r²SCAN run on Hf5CuSn3 in P63/mcm, at 2 GPa finished: volume = 20 Å³ per atom
GGA-PBE run on SrMg in Pm-3m finished: density = 2.533 g/cm³, mean distance to the nearest neighbour = 3.625 Å, lattice constant a = 4.186 Å, mean distance from the Mg site to its 8 nearest neighbours = 3.625 Å
MACE-MPA-0 (machine-learned potential) run on rhombohedral ZnIn5 in R32 finished: elastic constant C11 = 39.67 GPa, elastic constant C12 = 40.50 GPa, elastic constant C13 = 31.31 GPa, elastic constant C33 = 43.18 GPa, elastic constant C44 = -3.54 GPa
GGA-PBE run on YCd2Si2 in P-3m1 (remark: doubtful: it includes the strain energy of another functional's geometry) finished: formation energy = -0.2 eV per atom